Simulation summary

| Compound | Symmetry | Functional | Result |
|---|---|---|---|
| BiScO4 | P2/c | r2SCAN+rVV10 | mass density 7.03 g/cm^3; formation energy ΔEcp relative to the most competing phases 20 meV/atom; cohesive energy 5.20 eV/atom |
| YTi2Ga4 | I4/mmm | r2SCAN+rVV10 | max. atomic moment 0.74 μB; magnetization 0.00 T; magnitude of the spin polarisation of the Fermi-level density of states 0.00 %; energy by which FM order is favored over the best competing order -13 meV per magnetic atom |
| MnP-type MoAs | - | r²SCAN | elongation of the equilibrium crystal habit 1.11; flatness of the equilibrium crystal habit 1.08; percentage of total facet area from the dominant form in the equilibrium morphology 53 %; average surface energy of the equilibrium crystal shape 1.253 J/m2; 5 nm particle formation energy -0.094 eV/atom; sphericity of the Wulff shape 0.89 |
| HfZn2Al | P4/mmm | GGA-PBEsol | average vacancy-set energy 2.06 eV |